{"formula": "VWCu2", "sg": "Ibam", "xc": "r²SCAN", "net magnetic moment μ [Bohr magnetons per atom]": 0.0}
{"formula": "La2PtGe2", "sg": "I41/amd", "xc": "r²SCAN", "net magnetic moment μ [Bohr magnetons per atom]": 0.0}